{"formula": "h-BN", "sg": "P63/mmc", "case": "O on N's site next to O on N's site, at the measured lattice, charge -1, spin 1/2, about C1 symmetry, nucleus: B with 3 N at 1.44 to 1.48 Å, 3.47 Å from the atom with the most spin", "xc": "HSE06", "remark": "in a test radical the isotropic part was over 25% off the all-electron value", "isotropic ¹¹B hyperfine coupling constant [MHz]": 3.57, "A_dip(¹¹B) (A∥ = A_iso + 2A_dip) [MHz]": 2.21}